Calculated properties

Cr3GaTiSe8 in R3m, neutral selenium vacancy defect (next to 3 Cr), calculated in a cell of 26 atoms by DFT-HSE06 (remark: doubtful: the moment doesn't fit the electron count, so bands are partly filled on this k-mesh) => calculated largest gap near EF 0.277 eV, calculated energy separation between the highest filled and lowest empty states 0.000 eV, total magnetic moment per cell 19.75 μB, highest spin magnetic moment among all atomic sites 3.537 μB
Mg2Zn5S7 in R3m, lithium at the magnesium position (site 2 of 2), 1-in-6 replacement by N12 => calculated largest gap near EF 2.688 eV, calculated energy separation between the highest filled and lowest empty states 0.000 eV
MgCrGaS4 in Imma by DD-r2SCANH => calculated largest gap near EF 2.051 eV, calculated energy separation between the highest filled and lowest empty states 2.051 eV, highest spin magnetic moment among all atomic sites 2.945 μB
BaHBr2 in P2/m, strontium at the barium position (10-fold site), 1-in-8 replacement by DFT-HSE06 => calculated largest gap near EF 5.796 eV, calculated energy separation between the highest filled and lowest empty states 5.796 eV
In2Al6As3Sb5 in R3m, neutral As-on-Sb antisite (site 3 of 5), 48-atom cell by DFT-HSE06 => calculated largest gap near EF 0.437 eV, calculated energy separation between the highest filled and lowest empty states 0.437 eV
CsKPdH4 in I-4m2 by AM05 => calculated largest gap near EF 2.547 eV, calculated energy separation between the highest filled and lowest empty states 2.547 eV
RbAuC2 in P4/mmm, sodium at the rubidium position, 1-in-8 replacement by DFT-HSE06 => calculated largest gap near EF 2.950 eV, calculated energy separation between the highest filled and lowest empty states 2.950 eV
MgHgS2 in I-42d by DFT-HSE06 => calculated largest gap near EF 2.262 eV, calculated energy separation between the highest filled and lowest empty states 2.262 eV
CuGaSiO4 in I2_12_12_1, aluminum at the silicon position, 1-in-4 replacement by sX-LDA (remark: doubtful) => calculated largest gap near EF 2.169 eV
ScAs3S6 in P2_1/m by HSE06+D3(BJ) => calculated largest gap near EF 1.269 eV, calculated energy separation between the highest filled and lowest empty states 1.269 eV
GaAlSb2 in R3m by DFT-HSE06 => calculated largest gap near EF 1.164 eV, calculated energy separation between the highest filled and lowest empty states 1.164 eV
ZrNbNO3 in P2_1, hafnium at the zirconium position, 1-in-4 replacement by TM => calculated largest gap near EF 2.634 eV, calculated energy separation between the highest filled and lowest empty states 2.634 eV
MgVO3 in Cmcm, antimony at the vanadium position, 1-in-6 replacement by DFT-r2SCAN => calculated largest gap near EF 1.829 eV, calculated energy separation between the highest filled and lowest empty states 0.735 eV
Cs2SrMgBi2 in P-4m2, Ag substituting for Mg, 1 in 4 by M05 (remark: doubtful: a hybrid seldom loses a moment, so this one has probably kept a false state from its start) => calculated largest gap near EF 0.918 eV, calculated energy separation between the highest filled and lowest empty states 0.000 eV, total magnetic moment per cell 0.000 μB, highest spin magnetic moment among all atomic sites 0.000 μB
Na6OTe2 in P-3m1 by DD-r2SCANH => calculated largest gap near EF 3.141 eV, calculated energy separation between the highest filled and lowest empty states 3.141 eV
zinc-blende gallium(III) phosphide by DD-r2SCANH => calculated largest gap near EF 2.403 eV, calculated energy separation between the highest filled and lowest empty states 2.403 eV; vs measured: band gap 2.24 eV (sphalerite, 298 K)
ZnIn3AsSe4 in P1 by PBEsol0 => calculated largest gap near EF 2.096 eV, calculated energy separation between the highest filled and lowest empty states 2.096 eV
NaAuS2O8 in P2_1/c, neutral sodium vacancy defect, calculated in a cell of 48 atoms by DFT-HSE06 => calculated largest gap near EF 3.193 eV, calculated energy separation between the highest filled and lowest empty states 0.000 eV, total magnetic moment per cell 1 μB, highest spin magnetic moment among all atomic sites 0.069 μB
stannite copper zinc tin sulfide, hafnium at the copper position, 1-in-10 replacement by DFT-r2SCAN => calculated largest gap near EF 0.220 eV, calculated energy separation between the highest filled and lowest empty states 0.000 eV
Ba2CdSb2 in Ibam, neutral antisite cadmium on the barium sublattice, calculated in a cell of 30 atoms by r2SCAN+SOC => calculated largest gap near EF 0.251 eV, calculated energy separation between the highest filled and lowest empty states 0.251 eV
cesium hexachloroniobate(V) (CsNbCl6) in R-3m, zirconium at the niobium position, 1-in-4 replacement by DFT-HSE06 => calculated largest gap near EF 2.763 eV, total magnetic moment per cell 1 μB, highest spin magnetic moment among all atomic sites 0.109 μB
Al16P10SiAs5 in P1, dopant pair: middle by DFT (LDA) => calculated largest gap near EF 1.358 eV, calculated energy separation between the highest filled and lowest empty states 0.000 eV
Sc7AlN8 in Pmmm, neutral scandium vacancy defect (site 4 of 4), calculated in a cell of 32 atoms by DFT-HSE06 => calculated largest gap near EF 1.347 eV, calculated energy separation between the highest filled and lowest empty states 0.000 eV
NaLiSiH6 in P312, neutral H vacancy, 72-atom cell by HISS => calculated largest gap near EF 2.563 eV, calculated energy separation between the highest filled and lowest empty states 1.208 eV, total magnetic moment per cell 1 μB, highest spin magnetic moment among all atomic sites 0.050 μB